DFT results

1. YPt5Al2 [I4/mmm], (100) surface, 8.1 Å film: DFT (r2SCAN) surface energy 1.82 J/m2
2. Cu3 In2 Pd3 [Pmmm], tin-for-indium substitution, on 1 of 8 sublattice sites: DFT-PBEsol density of states within about 0.4 eV of the Fermi level 0.332 states/eV per atom